Calculated properties

- Zn3As2O6 (zinc orthoarsenite) (Pbam): DFT (r2SCAN) electron Fröhlich coupling constant 3.37, stabilisation energy of the electron polaron 189 meV, electron polaron effective mass 3.3 mₑ, valence-band Fröhlich constant 3.90, hole polaron stabilization energy 220 meV, mean longitudinal optical phonon energy 53 meV
- Ca3Al2Si3O12 (Ia-3d): DFT (r2SCAN) electron Fröhlich coupling constant 2.18, stabilisation energy of the electron polaron 190 meV, electron polaron effective mass 0.95 mₑ, valence-band Fröhlich constant 6.62, mean longitudinal optical phonon energy 85 meV